DFT results

We ran rev-vdW-DF2 on N* on EtCp-precovered Mo(110) (2.3 EtCp/nm²) (1.75 nm² cell) (remark: this method missed its lab check on clean surfaces) and found that its formation energy ΔEf with respect to gaseous NH3 and H2 is -0.92 eV. When Ca on Cd's site in zinc-blende CdTe in F-43m is calculated with DD-RSH-CAM, the only stable charge state is 0.00 e. We ran HSE06-D3(BJ)//r²SCAN+rVV10 on the reaction O-WF5* + iPrOH → O-WF4(OiPr)* + HF (co-reactant's ligand exchange; following O-H* + WF6 → O-WF5* + HF; the grafted W is bonded to one O of the surface) on (101)-oriented alpha-cristobalite SiO2 with a silanol number of 4.9 OH/nm2 (all single silanols) (1.63 nm² cell) (remark: not checked against measurements) and found that its initial-state adsorption energy ΔE_ads (negative if energetically favourable) is -0.95 eV, its overall reaction energy ΔE (isolated reactants → isolated products) is -0.43 eV, its energy of reaction ΔEr at the most favourable site studied (reactants and products both separated) is -0.51 eV, its energy change on going from infinitely separated reactants to surface-bound products, before any desorb is -0.66 eV and its desorption energy of the gaseous byproduct is 0.23 eV. We ran optB86b-vdW on r²SCAN geometries on Hf migration by the vacancy mechanism in Nb2N in P-31m (on Nb's site, paired with a vacancy of Nb) (remark: not checked against measurements) and found that its vacancy–solute binding energy, positive for attraction is 0.01 eV. We ran optB88-vdW//rev-vdW-DF2 on the reaction SiH2I2* → SiHI2* + H* on Si-terminated IrSi(011) (axes b < a < c) precovered with 19.1 Ir per nm² (1.57 nm² cell) (remark: the same calculation in rev-vdW-DF2 missed its lab check on clean surfaces' barriers; it may split as it lands; the saddle has no imaginary mode on a rigid slab; the surface itself rearranges) and found that its barrier height from the adsorbed reactant to the transition state is 0.27 eV. When SiH3SiHSiH3 on the Si-terminated (110) surface of Mo5Si3 is calculated with r²SCAN+rVV10//rev-vdW-DF2 (remark: the same calculation in rev-vdW-DF2 missed its lab check), the formation energy ΔEf with respect to gaseous SiH4 and H2 is -1.67 eV. When the reaction CH2C* + O* → CHC* + OH* on the Rh(100) surface is calculated with harmonic transition-state theory on rev-vdW-DF2 (remark: this method missed its lab check on barriers), the log10 of the forward rate constant in s⁻¹ at 200 °C, per site at unit coverages is 4.8, the log10 of the forward rate constant in s⁻¹ at 300 °C, per site at unit coverages is 6.2, the log10 of the forward rate constant in s⁻¹ at 400 °C, per site at unit coverages is 7.2 and the log10 of the reverse rate constant in s⁻¹ at 300 °C, per site at unit coverages is 4.7. When the Mg_Al defect in wurtzite AlN is calculated with DD-RSH-CAM (remark: a further charge may be stable; this method missed its lab check), the most positive stable charge state is 1 e. When an O atom (bonded to 2 Ga and 1 Zn; to 2 Ga and 2 Zn without the defect; 2.67 Å from the defect) at an O vacancy holding two H (charge 0; as two H on metals; the missing O was bonded to 2 Ga and 1 Zn; nearest metals Ga at 1.7 Å, Zn at 2.6 Å, Ga at 2.6 Å, Ga at 3.1 Å and Ga at 3.1 Å) in amorphous indium gallium zinc oxide with an atomic ratio of In:Ga:Zn = 1:2:1 is calculated with HSE06 on r²SCAN geometries (remark: such values missed their lab check; a learned potential made the glass; includes a lasting rearrangement of the glass), the ¹⁷O quadrupole coupling constant (C_Q) is -4.38 MHz. We ran rev-vdW-DF2//r²SCAN+rVV10 on the etch step Cl2(g) → Cl (on a further Si) + Cl (on a further Si and its neighbour Si), with the surface's Si-Si parted (the first reaction of Cl2 near the C-Si dimer bond of (*Si)2(*SiCl)CCl; C in place of the reacting Si atom) on Si(100)(2×1) with two Cl atoms per dimer (one on each Si) (1.18 nm² cell) (remark: r2SCAN+rVV10 missed its lab check on barriers; a higher saddle may lie on the way; a lower path may exist; another bond may react more easily) and found that its reaction barrier measured from the adsorbed initial state is 0.29 eV, its saddle-point energy relative to the separated-reactant asymptote is 0.11 eV, its backward barrier is 1.48 eV and its overall activation energy (maximum energy increase from any state to any subsequent state) is 0.29 eV. We ran PBE0-D3(BJ)/SMD//B3LYP-D4 on OH⁻-mediated Al–N bond scission in the AlN model cluster AlF2(H2O)-NHAl(OH)2(H2O) in water (3 further explicit waters, etchant at 1 mol/L, hydrolysis) (remark: this method missed its lab check; the metal has fewer neighbors than in many solids, so may react far more easily than its film; the metal may hold too few waters; ωB97M-V's barriers on metals are below measured ones; forms with a further bridge, which can be much lower, were left out) and found that its ΔG‡ at 25 °C (maximum rise in G from the reactants or any prior minimum) is 37.3 kJ/mol and its log10(k_Eyring/s⁻¹) per bond at 25 °C with 1 mol/L etchant is 6.3. We ran HSE06-D3(BJ)//r²SCAN+rVV10 on the etch step (*Si)Si(OH)3 + H2O(g) → *SiH + Si(OH)4(g) (H2O breaking the last Si-Si back bond; once the site has reacted with 2 H2O) on Si0.5Ge0.5(100)-(2×1), with one H on each dimer atom (at the Si that starts bonded to O at 1.63, O at 1.64, O at 1.64 and Si at 2.35 Å, whose 2.35 Å bond breaks, 1.22 nm² cell) (remark: r2SCAN+rVV10 missed its lab check on barriers; may include the relief of strain in an etched pit; one random arrangement of the alloy) and found that its activation energy of the reverse reaction starting from the adsorbed products is 2.27 eV. We ran r²SCAN on a regular Si atom (as a self-trapping site) near the interface of SiO2 on Si3N4 (5.4 Å into the amorphous Si3N4 from interface 1, at a site bonded to 4 N) (remark: one site in one model; the carrier is trapped on other atoms nearby; not converged with the cell's size; the same calculation in HSE06 missed its lab check) and found that its U_eff (q = -1) is 0.87 eV. We ran r²SCAN ΔSCF on r²SCAN+rVV10 geometries on a C atom (in C5H5Ni; bonded to H, 2 C and Ni; one of 5 alike) of the adsorbed product of the step O-H* + NiCp2 → O-Ni(C5H5)* + CpH on hydroxylated α-Al2O3(0001) termination with 15.3 μ-OH/nm² (coverage 0.73 per nm²) (remark: its lab check passed, but had no case like this; the product may have lower forms) and found that its binding energy Eb of the carbon 1s level with respect to the vacuum level of the surface without adsorbates (calibrated to one measured line) is 288.54 eV. When a C atom (in C6H16N, which has no bond to the surface; bonded to 3 H and C; one of 3 alike) of reacted NEt3 (turned into C6H16N (with H from the slab, with no bond to the surface)) on hydroxylated anatase TiO2(001) slab with 4.7 terminally bound OH per nm² of surface (coverage 0.78 per nm²) is calculated with HSE06 ΔSCF on r²SCAN+rVV10 geometries (remark: not checked against measurements; the real surface's full reconstruction is left out; other products may be lower), the core-level C 1s binding-energy shift (relative to C bonded to 3 H and C in gaseous NEt3) is 0.92 eV. When an In atom (bonded to 6 O; 2.89 Å from the defect) at interstitial H (charge +1; as a hydroxyl; nearest metals In at 2.6 Å, In at 2.8 Å, In at 2.9 Å, In at 2.9 Å and In at 3.1 Å) in amorphous In-Zn-O with In:Zn = 5:1 is calculated with r²SCAN (remark: not checked against measurements; a learned potential made the glass; without the cell's charged background, about 0.2 eV higher per unit of positive charge; with the core hole its sign may differ), the initial-state In 1s core-level binding energy shift relative to the In average in the defect-free film is 0.08 eV and the In 1s BE shift (initial state only, same atom, defective minus pristine) is 0.36 eV. We ran r²SCAN-D4/SMD//B3LYP-D4 on the hydrolysis of the Si–F bond of Si(OH)3-F in water (2 further explicit waters, in pure water, associative path) (remark: this method missed its lab check) and found that its ΔG‡ at 25 °C (maximum rise in G from the reactants or any prior minimum) is 66.4 kJ/mol and its log10 of the Eyring rate constant per bond (s⁻¹) in pure water at 25 °C is 1.2. When a nearest-neighbor Si_C–F_i pair in 4H-SiC in P63mc, No. 186 (on the hexagonal site of C, net spin 0 μB at charge +1 and 1 μB at charge 0, in a metastable form at charge +1) is calculated with HISS (remark: one charge is never the lowest (negative U); one vibration describes it poorly; from an extrapolated curve; such values missed their lab check), the dimensionless Huang–Rhys coupling constant S for the defect relaxing in charge state 0 from its charge +1 geometry is 31. We ran r²SCAN+rVV10 on the Ti_i defect in 1T-HfS2 (remark: a lower state may be missing; the spin is unsure) and found that its unpaired electron number in the q = +3 state is 1, its unpaired electron number in the q = +2 state is 2, its unpaired electron number in the q = +1 state is 1, its local magnetic moment on the Ti atom in charge state +3, within its PAW sphere is 0.68 μ_B, its local magnetic moment on the Ti atom in charge state +2, within its PAW sphere is 1.20 μ_B and its local magnetic moment on the Ti atom in charge state +1, within its PAW sphere is 0.82 μ_B. We ran HSE06 on r²SCAN+rVV10 geometries on Mg/Mo co-substituted GaN in the layered hexagonal phase, kept flat, with cation-site fractions of 12.5% and 4.17%, respectively (stress-free, one quasi-random Ga40Mg6Mo2N48 cell) (remark: not checked against measurements) and found that its VBM relative to wurtzite, aligned at the anions is 0.31 eV and its lowest unoccupied level relative to that of the wurtzite phase, aligned at the anions is 0.19 eV. We ran ωB97M-V//ωB97X-D3(BJ) on the gas-phase dissociative electron attachment e⁻ + NbHEt4 → NbEt4⁻ (rearranged) + H (remark: not checked against measurements) and found that its 0 K thermochemical threshold energy is 1.58 eV. We ran B3LYP-D4/C-PCM on the fourth intermediate in the aqueous cleavage of the Si-Sn bond of SiH2(OH)-SnH3 (a cluster model of SiGeSn) by HF2⁻ (3 further explicit waters, etchant at 1 mol/L, associative path; at this point: with the bond broken and a new group on the center) and found that its Si-Sn bond distance (bond to the leaving group) is 5.427 angstrom. We ran B3LYP-D4/C-PCM on the second transition state in the aqueous oxidation of the Si-H bond of SiH(NH2)2-H (a cluster model of hydrogen-rich nitride or polysilazane) by peracetic acid (3 further explicit waters, etchant at 1 mol/L, multistep oxidation; at this point: H-O forms, Si-H breaks and O-O breaks) and found that its Si-H bond distance (bond to the leaving group) is 1.589 angstrom and its imaginary frequency (absolute value) is 628 cm^-1. When Hf_W in a-Ta40W35Si25 (mean over sites) is calculated with PBEsol on r²SCAN geometries (remark: not checked against measurements; a learned potential made the glass; only 1 site gave a value; sites were chosen for an easy hop of the host's atom), the binding energy of the solute–V_W pair at neighbouring sites (positive = bound) is -0.27 eV, the activation barrier for a jump into an adjacent vacant W site is 1.84 eV and the vacancy-hop activation energy relative to W self-diffusion (migration barrier difference minus binding energy) is -0.62 eV.